DFT results

tmeda adsorbed on Si-terminated NiSi2(111) precovered with 5.2 Cl per nm², 1.15 nm² cell, tmeda: tetramethylethylenediamine
functional: rev-vdW-DF2
smallest bond length between N of the adsorbate and Si of the surface: 2.06 Å
longest C-N bond length in the adsorbate: 1.50 Å
C–C bond length in the adsorbate: 1.54 Å